{"compound": "Zr3Pd4P4", "space_group": "Immm", "system": "S substituting for P (8-fold site), 1 in 12", "method": "DFT-r2SCAN", "lattice constant a [Å]": 3.634, "lattice constant b [Å]": 7.497, "lattice constant c [Å]": 12.96, "mean distance from the doped site to its 2 nearest neighbours [Å]": 2.422, "change in volume per atom [%]": 0.282}
{"compound": "InAlPAs", "space_group": "R3m", "system": "neutral Al-on-As antisite (next to 3 Al and 1 In), 32-atom cell", "method": "rSCAN", "computed widest gap near the Fermi level [eV]": 0.522, "computed gap between filled and empty levels [eV]": 0.000}
{"compound": "intermetallic NbWAl₆", "space_group": "C2/m", "system": "neutral C in an interstitial position (Cᵢ), 24-atom cell, μi = μi(pure element)", "method": "DFT-r2SCAN", "formation energy [eV]": 1.87}
{"compound": "titanium tungsten silicide (Ti₂WSi₂)", "space_group": "P4/mbm", "system": "neutral missing W atom (v(W)), simulation box of 30 atoms", "method": "DFT-r2SCAN", "mean outward shift of the defect site's first shell of neighbours [Å]": -0.032, "largest shift of a host atom [Å]": 0.099}